First-principles data

Crystal  Symmetry  Theory  Result
RbLiU2Se5  I4/mcm  r²SCAN+rVV10  electron mass (in the ab plane) 2.6 m_e; electron mass (along c) 45 m_e
SrPd₄Sn₂  P4₂/mnm  r²SCAN  resistivity times mean free path along worst axis 15.7 ×10⁻¹⁶ Ω m²
RhIr₃  I4/mmm  r²SCAN  interband ε2 (0.5 eV) 133; interband ε2 (0.75 eV) 73; interband ε2 (1 eV) 51; interband ε2 (1.25 eV) 42; interband ε2 (1.5 eV) 40; interband ε2 (2 eV) 36
Ba₂Zn₆In  P3̄m1  r²SCAN  unscreened plasma energy of free electrons 4.42 eV; least unscreened plasma energy over polarisations 4.05 eV; lowest plasmon 10.24 eV; plasmonic quality −ε1/ε2 at 633 nm 0.67; sunlight absorbed by an opaque piece 31 %; daylight through a 10 nm film 25 %